{"formula": "TiTaTeI7", "sg": "P2, monoclinic", "xc": "r²SCAN+D4", "mass per unit volume [g/cc]": 5.54, "ΔE vs. competing phases [meV per atom]": 51}
{"formula": "Li4FeAuCl8", "sg": "Cmmm, orthorhombic", "xc": "r²SCAN+U", "mass per unit volume [g/cc]": 3.23}
{"formula": "K3AgO", "sg": "Pm-3m", "xc": "r²SCAN+rVV10", "mass per unit volume [g/cc]": 2.77, "ΔE vs. competing phases [meV per atom]": 94, "cohesive energy (E_coh) [eV atom⁻¹]": 2.39}
{"formula": "BaSF", "sg": "C2/m", "xc": "DFT-PBE", "mass per unit volume [g/cc]": 4.47, "ΔE vs. competing phases [meV per atom]": 12, "cohesive energy (E_coh) [eV atom⁻¹]": 4.70}
{"formula": "K2RuTaO6", "sg": "Fm-3m", "xc": "DFT-r2SCAN", "mass per unit volume [g/cc]": 6.21, "cohesive energy (E_coh) [eV atom⁻¹]": 5.46}
{"formula": "FeBe", "sg": "P4/mmm", "xc": "DFT-r2SCAN", "mass per unit volume [g/cc]": 5.62, "ΔE vs. competing phases [meV per atom]": 78, "cohesive energy (E_coh) [eV atom⁻¹]": 4.33, "DOS at the Fermi level [per eV per atom]": 0.40}
{"formula": "KNbSn3", "sg": "Pm-3m, cubic", "xc": "DFT-r2SCAN", "mass per unit volume [g/cc]": 5.09, "cohesive energy (E_coh) [eV atom⁻¹]": 3.44, "DOS at the Fermi level [per eV per atom]": 0.459}
{"formula": "Ti2VCo3B3", "sg": "Amm2, orthorhombic", "xc": "DFT-r2SCAN", "mass per unit volume [g/cc]": 6.58, "ΔE vs. competing phases [meV per atom]": 12, "cohesive energy (E_coh) [eV atom⁻¹]": 5.85, "DOS at the Fermi level [per eV per atom]": 0.19}
{"formula": "Zr2NiP2", "sg": "P6_3/mmc, hexagonal", "xc": "DFT-r2SCAN", "mass per unit volume [g/cc]": 6.27, "ΔE vs. competing phases [meV per atom]": -45, "cohesive energy (E_coh) [eV atom⁻¹]": 5.98, "DOS at the Fermi level [per eV per atom]": 0.15}
{"formula": "Li3SmMg4", "sg": "I-42d, tetragonal", "xc": "DFT-r2SCAN", "mass per unit volume [g/cc]": 2.41, "ΔE vs. competing phases [meV per atom]": 63, "DOS at the Fermi level [per eV per atom]": 0.70}
{"formula": "SrMnO2", "sg": "Cmc21", "xc": "r²SCAN+U", "mass per unit volume [g/cc]": 5.02, "ΔE vs. competing phases [meV per atom]": 17}
{"formula": "Na2Fe3Ni9As7", "sg": "P-6, hexagonal", "xc": "DFT-r2SCAN", "mass per unit volume [g/cc]": 7.32, "ΔE vs. competing phases [meV per atom]": 61, "cohesive energy (E_coh) [eV atom⁻¹]": 3.98, "DOS at the Fermi level [per eV per atom]": 0.54}
{"formula": "ErSF", "sg": "P4/nmm, tetragonal", "xc": "DFT-PBE", "mass per unit volume [g/cc]": 7.58, "ΔE vs. competing phases [meV per atom]": 14, "observed": "density = 7.63 g/cm³ (tetragonal PbFCl type, X-ray density)"}
{"formula": "Li2AgB2", "sg": "P-6m2", "xc": "DFT-r2SCAN", "mass per unit volume [g/cc]": 4.02, "cohesive energy (E_coh) [eV atom⁻¹]": 3.78, "DOS at the Fermi level [per eV per atom]": 0.23}
{"formula": "MnCO3", "sg": "P2/c, monoclinic", "xc": "r²SCAN+U", "mass per unit volume [g/cc]": 3.56, "ΔE vs. competing phases [meV per atom]": 35, "observed": "MnCO3 (rhodochrosite, R-3c): density = 3.6992 g/cm³ (X-ray)"}
{"formula": "CeAlSi", "sg": "I4_1md, tetragonal", "xc": "DFT-PBE", "mass per unit volume [g/cc]": 5.01, "ΔE vs. competing phases [meV per atom]": -28, "cohesive energy (E_coh) [eV atom⁻¹]": 4.71, "DOS at the Fermi level [per eV per atom]": 2.13}